Calculated properties

| compound | space group | case | measured | method | result |
|---|---|---|---|---|---|
| VO2 | - | (100) film, about 11 Å thick, with Se for the outermost O | - | DFT (PBEsol) | WF 5.12 eV |
| nickeline (NiAs) | P63/mmc | (10-10) surface, 12.5 Å film | bulk NiAs (niccolite, P63/mmc): band gap 0 eV (metallic, no gap) | DFT (r2SCAN) | calculated energy band gap 0.00 eV |
| (11-20) ordered SnSe₀.₅Te₀.₅ surface | R-3m | t_film = 8.6 Å | - | DFT (PBE) | electron affinity 3.91 eV |
| beta-gallium sesquioxide | - | nitrogen replacing oxygen (site 3 of 3), 1 out of 18 | - | DFT (r2SCAN) | ΔE_sub 4.62 eV |
| (110) thortveitite-type cadmium pyrovanadate surface | - | t_film = 5.4 Å | - | DFT (PBEsol) | calculated Eg^dir 2.624 eV |
| Mg2SO | I-42d | - | - | MACE-MPA-0 (machine-learned potential) | ΔH_mix relative to MgO (P42/mnm) and MgS (P42/mnm) 157.7 meV per atom |
| bct indium metal | - | germanium on a lattice site, 1 out of 27 | - | DFT (LDA) | near-Fermi-level density of states (DOS, window half-width ≈ 0.4 eV) 0.397 states/eV per atom |
| (111) Cu3Au-type VPt₃ surface | - | t_film = 6.7 Å | - | revPBE | magnetization M 0.24 μB per atom |
| (001) PdNi surface | Pmmn | t_film = 10.8 Å | - | DFT (PBE) | γ_surf 1.56 J m-2 |
| ThHf₂O₆ | P-31m | nitrogen replacing oxygen, N doping level: 16.7% | - | DFT (r2SCAN) | calculated largest Eg near the Fermi energy 2.825 eV; calculated gap between the highest occupied and lowest unoccupied levels 1.482 eV |
| (101) CuAl2-type Zr₂Fe surface | - | t_film = 10.4 Å | - | BLYP | WF 2.83 eV |
| ordered In₀.₂₅Ga₀.₂₅Al₀.₅N | Pm | neutral indium-on-gallium antisite, 32-atom supercell, referenced to the pure elements | - | PET-OMat-S (machine-learned potential) | formation energy E_f 1.61 eV |